We ran r2SCAN meta-GGA on intermetallic Co8Pd (I4/mmm) and found that its palladium site moment is 0.31 μ_B.